First-principles data

A C atom (in C6H18N3Ti; bonded to 3 H and N; one of 6 alike) of the adsorbed product of the step O-H* + Ti(NMe2)4 → O-Ti(NMe2)3* + HNMe2 on hydroxylated anatase TiO2(001), with 4.7 terminal OH per nm² (coverage 0.78 per nm²) was studied in PBEsol ΔSCF on r2SCAN+rVV10 geometries (remark: not checked against measurements; the real surface's full reconstruction is left out; the product may have lower forms), where its C 1s BE shift (ref. C bonded to 3 H and N in TDMAT gas) equals -0.25 eV.